[PBEsol ΔSCF on HSE06 geometries] amorphous HfO2/amorphous SiO2 heterostructure, Hf atom (bonded to 7 O at 2.04 to 2.33 Å; 3.3 Å from the defect's centre; 0.2 Å into the amorphous HfO2 from the interface) at interstitial O (charge 0; 2.2 Å into the amorphous SiO2 from the interface) in a stack (remark: atoms' shifts narrowly missed their lab check; one small model of the interface; the frozen core made Hf's shifts 21% too large in test molecules): change in the same atom's Hf 4f binding energy on introducing the defect = 0.11 eV, Hf 4f core-level shift in the initial-state approximation, with respect to the same atom in the absence of the defect = 0.14 eV, ΔEB^final(Hf 4f), screening term only, vs. the same atom without the defect = -0.03 eV